At the r2SCAN molecular dynamics level, one impact of a neutral 6.8 eV Xe atom on adsorbate-free Pt(111) (impact at 30° to the surface normal on a slab at 0 K, incoming line at perpendicular distances of 0.92 and 1.86 Å from two uppermost Pt atoms, depth positive below the highest host atom and negative above) (remark: one trajectory, not a mean) shows an E$_k$(slab) after 1.3 fs of 0.00 eV, an E$_k$(slab) after 24.1 fs of 0.00 eV, an E$_k$(slab) after 44.5 fs of 0.00 eV, an E$_k$(slab) after 65.2 fs of 0.00 eV, an E$_k$(slab) after 86.9 fs of 0.07 eV and an E$_k$(slab) after 113.9 fs of 1.20 eV.

At the r2SCAN molecular dynamics level, one impact of a neutral 15 eV He atom on adsorbate-free W(100) (normally incident, aimed 0.55 Å from a top-layer W atom and 1.49 Å from one 1.5 Å deep, substrate temperature 0 K, depths relative to the highest substrate atom, negative above it) (remark: one trajectory, not a mean) shows an E$_k$(slab) after 14.3 fs of 0.78 eV, an E$_k$(slab) after 17 fs of 0.80 eV, an E$_k$(slab) after 22 fs of 0.79 eV, an E$_k$(slab) after 27 fs of 0.74 eV, an E$_k$(slab) after 29.5 fs of 0.71 eV and an E$_k$(slab) after 34.5 fs of 0.64 eV.